DFT results

Au1 Pd4 Sn1(100) in C2/m, 4.2 Å slab by rev-vdW-DF2 => WF 4.87 eV
Ir2RhAl8, (001) film, about 11 Å thick (on the ordered crystal's own axes), with Pt for the outermost Al by SG4 => WF 5.04 eV